Simulation summary

Rh2Ni4In7Sn (Pm) | PET-OMat-S (machine-learned potential) | volume per atom 19.6 Å^3/atom
MgCu2SiSSe3 (Cm), Cm order with 67% unlike pairs | SevenNet-l3i5 (machine-learned potential) | volume per atom 21.6 Å^3/atom